crystal	case	theory	remark	result
(0001) surface of β-Si3N4 bearing 6.0 Si-H bonds and 6.0 NH groups per square nanometer	reaction Si-H* + MoF6 → Si-F* + MoHF5, lateral cell area: 1.50 nm²	r2SCAN+rVV10	this method missed its lab check on barriers; includes a rearrangement of the surface; the adsorbed molecule has a nearly broken bond	activation barrier from the adsorbed state 2.19 eV
bare Ru(0001) surface	reaction C8H18O3P* → C8H17* + HO3P* at a full inhibitor layer of octylphosphonic acid (bound by OctPO3H2 → PC8H18O3* + ½ H2; 5.7 per nm²), lateral cell area: 1.57 nm²	rev-vdW-DF2//r2SCAN+rVV10	r2SCAN+rVV10 missed its lab check on layers' densities and losses	activation energy barrier 2.89 eV
clean c-TaN(100), distorted	reaction EtOH → OEt* + H* (by O-H scission, with the H going to the surface's N; EtOH = ethanol), lateral cell area: 1.54 nm²	optB88-vdW//r2SCAN+rVV10	r2SCAN+rVV10 missed its lab check on barriers; a structure isn't fully relaxed; its electronic state is in doubt; the ideal slab's distortion is peculiar to this cell	activation barrier from the adsorbed state 0.30 eV; TS energy relative to separated reactants -0.88 eV
hydroxylated monoclinic HfO2(-111) slab with a terminal OH density of 2.3 nm⁻² and a bridging OH density of 2.3 nm⁻²	reaction Mo(CO)6 → MoC6O6* (in which the surface's O-H bond parts), lateral cell area: 1.31 nm²	optB88-vdW//r2SCAN+rVV10	r2SCAN+rVV10 missed its lab check on barriers	activation barrier from the adsorbed state 0.60 eV; TS energy relative to separated reactants -0.27 eV
amorphous Ta2O5 with 4.7 OH per nm² on which Mo(cht)(CO)3 has adsorbed as Mo(cht)(CO)2* with release of CO	reaction Mo(cht)(CO)2* + H2 → Mo(cht)(CO)2(H2) (which leaves the surface), lateral cell area: 1.27 nm²	optB88-vdW//r2SCAN+rVV10	not checked against measurements; one patch of a glass that a learned potential made; the slab has a lower form	activation barrier from the adsorbed state 0.81 eV; TS energy relative to separated reactants 0.68 eV; reaction energy from the separated reactants to the adsorbed products 0.37 eV; overall energy change of reaction from isolated reactants to isolated products 1.65 eV; desorption energy of the gaseous by-product 1.28 eV
pristine (100) surface of TiN	reaction EtI → C2H4I* + H* (by C-H scission, with the H going to the surface's N; EtI = iodoethane), lateral cell area: 1.16 nm²	RPBE//r2SCAN+rVV10	r2SCAN+rVV10 missed its lab check on barriers; a lower path may exist	activation barrier from the adsorbed state 1.36 eV; TS energy relative to separated reactants 1.55 eV
amorphous Al2O3 film surface with an areal OH density of 7.2/nm²	reaction SiH3Cl → SiH3* + Cl* (with one of the surface's OH pulled off it and onto the Si in the product's settled form, so that the unit has no bond to the surface), lateral cell area: 1.11 nm²	HSE06-D3(BJ)//r2SCAN+rVV10	r2SCAN+rVV10 missed its lab check on barriers; a lower path may exist; includes a surface proton's move; one patch of a glass that a learned potential made; the slab has a lower form	activation barrier from the adsorbed state 1.29 eV
Si(100)-(2×1), with one H on each dimer atom, carrying the product of RuO4 → RuO3* + O* (with further changes of bonds, opening one of the surface's Si-Si bonds, with one of its O inserted into a bond of the surface)	reaction RuO(μ-O)2* + H2 → RuH(OH)(μ-O)2*, 1.18 nm² cell	rev-vdW-DF2//r2SCAN+rVV10	not checked against measurements; its electronic state is in doubt; the precursor's own reaction is doubtful; the reference surface relaxed to a lower form; the surface rearranged as it relaxed	activation barrier from the adsorbed state 0.22 eV; TS energy relative to separated reactants 0.15 eV; highest energy barrier from a minimum lying on the path itself 1.20 eV